Cu2ZnO4 (I4_1/amd) by HSE06 → lattice contribution to the a-axis thermal conductivity at 300 K (HSE06 + BTE) 38.56 W m-1 K-1, b-axis lattice thermal conductivity at 300 K (HSE06, phonon BTE) 38.56 W m-1 K-1, HSE06 lattice thermal conductivity κ_lat in the c direction at 300 K from the phonon Boltzmann equation 7.61 W m-1 K-1, κ-weighted median phonon MFP (HSE06, BTE, 300 K) 59.8 nm, direction-averaged LTC in the isotopically pure limit at 300 K (phonon BTE at the HSE06 level) 29.72 W m-1 K-1, relative contribution of four-phonon processes to the scattering of heat-carrying modes at 300 K, from the Boltzmann transport equation with HSE06 6.3 %
(2-1-13)-oriented Mo3S3Br surface (R-3) by r2SCAN → E_surf 0.44 J/m^2
(0 0 1)-oriented Tl5Hg2Te5 surface (C2/m) by r2SCAN+rVV10 → E_surf 0.30 J/m^2
BaMn2O4 (Pbcn) by r2SCAN+U → maximum atomic magnetic moment μ_max 3.23 Bohr magnetons, volume magnetization μ0M 0.00 T, ferromagnetic stabilization energy relative to the lowest competing magnetic order -76 meV per magnetic atom